Computed values

## isolated neutral Na–Al atom pair, zero of energy at infinitely separated atoms, lowest electronic state obtained
scalar-relativistic CCSD(T) results
remark: not checked against measurements
interaction energy (2.4 Å apart): -0.031 eV
interaction energy (2.6 Å apart): -0.450 eV

## Si(001) with an overlayer of SiO2 (model 4), Si atom (bonded to 3 Si at 2.39 to 2.44 Å; 0.0 Å from the defect's centre; 0.5 Å into the Si from the interface) at a Si dangling bond (backed by three Si, a model of the Pb1 centre) (charge -1; 0.5 Å into the Si from the interface) in a stack
HSE06 ΔSCF results
remark: atoms' shifts narrowly missed their lab check; one small model of the interface; the frozen core made Si's shifts 12% too large in test molecules
core-level Si 2p binding-energy shift (relative to the mean line inside the Si without the defect): -1.37 eV